| compound | symmetry | system | functional | remark | isotropic hyperfine parameter A_iso of ¹⁴N [MHz] | nitrogen-14 anisotropic hyperfine parameter (A∥ − a)/2 [MHz] | ¹⁴N NQCC [MHz] | site spin magnetisation (Voronoi-cell integration) [electrons] |
|---|---|---|---|---|---|---|---|---|
| GaN (gallium nitride) | - | Ge(Ga)–Nᵢ complex, charge +1, spin 1/2, about C1 symmetry, nucleus: N with 1 N at 1.33 Å, 1 Ge at 1.80 Å and 1 Ga at 1.91 Å, part of the defect, 1.33 Å from the atom with the most spin | DD-PBE0 on HSE06 geometries | - | 8.05 | 15.9 | -4.34 | 0.293 |
| BN | F-43m | Mg on B's site next to Mg on B's site, charge -1, spin 1/2, about C2v symmetry, nucleus: N with 4 B at 1.55 to 1.57 Å, 5.15 Å from the atom with the most spin, mean of 2 alike | DD-PBE0 on HSE06 geometries | - | 1.45 | 0.82 | -0.27 | 0.012 |
| AlN (aluminum nitride) | - | Li(Al)–S(N) complex, charge +1, spin 1, about Cs symmetry, nucleus: N with 4 Al at 1.87 to 1.90 Å, 2.91 Å from the atom with the most spin, mean of 2 alike | DD-PBE0 on HSE06 geometries | - | 1.03 | 0.96 | 0.07 | 0.032 |
| beta-silicon nitride | - | Rhᵢ, charge -2, spin 1/2, about C3h symmetry, nucleus: N with 3 Si at 1.73 to 1.74 Å, 6.0 Å from the atom with the most spin, mean of 6 alike | DD-PBE0 on HSE06 geometries | this charge is never the stable one | 1.48 | 0.08 | -2.41 | 0.003 |